Computed values

- AgCd2InSe4 (I-42m, #121): r2SCAN+rVV10 enthalpy of formation -0.6 eV per atom
- Rb2Zn3SiAs4 (C222, #21): r2SCAN+rVV10 lattice thermal conductivity along the a axis at 300 K from the Boltzmann transport equation with r2SCAN 2.08 W/mK, BTE-calculated b-direction phonon thermal conductivity κ_ph at 300 K in r2SCAN 0.88 W/mK, lattice thermal conductivity κ_L in the c direction at 300 K from the phonon BTE with the r2SCAN functional 2.06 W/mK, phonon mean free path at which the normalized cumulative κ_L reaches 0.5 (BTE with r2SCAN, T = 300 K) 15.7 nm, κ_L (avg., isotopically pure, 300 K, r2SCAN-BTE) 1.69 W/mK, four-phonon scattering rate of heat-carrying phonons normalized to their total rate at 300 K (Boltzmann equation, r2SCAN functional) 12.0 %
- Mn2Co (I4/mmm, #139): r2SCAN largest site-resolved magnetic moment 3.40 μ_B, net magnetization 0.00 T, magnitude of the spin polarization at the Fermi level 0.00 %, lowest energy among non-FM spin configurations, referenced to FM -183 meV per magnetic atom
- ZnIn2GeN4 (I-42m, #121): r2SCAN, Reuss's bound at 300 K r2SCAN Reuss-averaged bulk modulus at 300 K 152.9 GPa